Formula	Space group	Case	Method	Remark	Result	experiment
ScAlSb$_{2}$	P6$_{3}$mc	-	DFT-LDA	-	mean density of states in a window of roughly ±0.2 eV centred on E$_{F}$ 0.201 states/eV per atom	-
AgGaS$_{2}$	P3m1	with the lattice vectors of AgAlS$_{2}$	B3LYP	-	calculated minimum vertical band gap 2.301 eV; single-crystal elastic constant C11 74.33 GPa; single-crystal elastic constant C12 107.6 GPa; single-crystal elastic constant C13 47.87 GPa; single-crystal elastic constant C33 176.6 GPa; single-crystal elastic constant C44 15.20 GPa	unstrained AgGaS2 (I-42d): band gap 2.75 eV (298 K)
C$_{12}$H$_{14}$Cl$_{4}$N$_{4}$O$_{2}$Pt	P-1	at a pressure of 6 GPa	DFT-LDA	-	calculated minimum vertical band gap 1.613 eV	-
Nb2GaC MAX phase	P63/mmc	-	HISS+SOC	-	mean atomic volume 14 Å³/atom	-
TlHF$_{2}$	P6$_{3}$/mmc	-	r²SCAN	-	mean atomic volume 19 Å³/atom	-
Fe$_{5}$Co$_{5}$PtNi	Imm2	-1% isotropic strain within the (001) plane	EAM (force field)	-	mean atomic volume 11 Å³/atom	-
Sc$_{2}$FeGa$_{4}$Sn$_{2}$	I4/mmm	+1.5% (001) biaxial strain, out-of-plane dimension fixed	HSE	-	calculated band gap E$_{g}$ 0.0 eV	-
MgAgP	P4/nmm	-	BEEF-vdW	without LO-TO splitting	highest-frequency Γ mode without LO–TO splitting 315 1/cm	-
C$_{10}$H$_{10}$Cl$_{2}$CdN$_{6}$O$_{2}$	P-1	+1.2% isotropic strain within the (001) plane	HSE06+D3	-	calculated minimum vertical band gap 3.991 eV	-
Sr$_{2}$CaSn$_{3}$O$_{9}$	Pm	with the lattice vectors of Sr$_{2}$CaTi$_{3}$O$_{9}$	r²SCAN+D3(BJ)	-	calculated minimum vertical band gap 4.003 eV	-
Cs$_{2}$NiBi$_{2}$	Cmcm	-	TASK	-	calculated minimum vertical band gap 0.801 eV	-
L12 PtNi$_{3}$	-	in the ferromagnetic phase	OFR2	-	calculated band gap E$_{g}$ 0.0 eV	-
CoGe$_{2}$RuTi$_{2}$	Pmc2$_{1}$	-	r²SCAN	-	mean atomic volume 14 Å³/atom	-
K$_{2}$NaP	P6$_{3}$/mmc	-	HSE	-	mean atomic volume 31 Å³/atom	-
InBPSb	P3m1	-	SCAN	-	calculated band gap E$_{g}$ 0.4 eV	-
AlSCl	R3m	+1.6% axial strain in the [11-20] direction	r²SCAN+rVV10	-	E(ε) − E(0) 1.460 meV atom⁻¹; uniaxial normal stress (compression negative) 1.317 GPa	-
MgCd3SSe3	P3m1	-	GGA-PBEsol	-	mean atomic volume 27 Å³/atom	-
Ti$_{4}$O$_{4}$TeS$_{3}$	I4mm	-	rev-vdW-DF2	-	lowest photon energy hν with α ≥ 10 μm⁻¹ 1.006 eV; reflectivity at 589 nm 42.75 %; n(589 nm) 3.932; k (589 nm) 1.774; n(193 nm) 1.583; k (193 nm) 1.345	-
NbRuFeIn	F-43m	-	AM05	-	single-crystal elastic constant C44 104.2 GPa; polycrystalline Poisson's ratio ν (Hill average) 0.308; longitudinal wave velocity of the polycrystalline aggregate 5.878 km s⁻¹; polycrystalline transverse sound velocity 3.093 km s⁻¹; Debye temperature Θ$_{D}$ from the average sound velocity 419.5 K	-
ZnS	P6$_{3}$mc	+3% (0001) biaxial strain, out-of-plane dimension fixed	r²SCAN	-	calculated minimum vertical band gap 2.362 eV	unstrained ZnS (β, zincblende, F-43m): band gap 3.84 eV
MnPd$_{5}$Sb	P4/mmm	-	DFT-LDA	-	frequency of the lowest Γ-point optical mode (negative values denote imaginary frequencies) 103.4 1/cm	-
BaAl2TiO6	R-3	-	GGA-PBEsol	-	average electron effective mass 2.27 m_e	-
ScAu$_{6}$Bi	P4/mmm	with the lattice vectors of ScPd$_{6}$Bi	r²SCAN	-	average nearest-neighbor distance 2.794 Å; mean distance between the gold site and the 12 closest atoms 2.858 Å	-
C5H5FBrN	P21/m	-	r²SCAN+D4	doubtful	average electron effective mass 2.91 m_e	-